{"compound": "orthorhombic Hg₂Li₂RbCsSe₄", "space_group": "Cmm2", "system": "on the lattice of CsRbLi2Hg2Te4", "method": "GW (G0W0@PBEsol)", "calculated minimum direct energy gap [eV]": 3.167}
{"compound": "Ni2In-type CoMnGe", "system": "-1.5% uniaxial strain along [11-20]", "method": "SevenNet-0 (machine-learned potential)", "lowest zone-centre optic mode frequency (negative when imaginary) [cm^-1]": -87.65}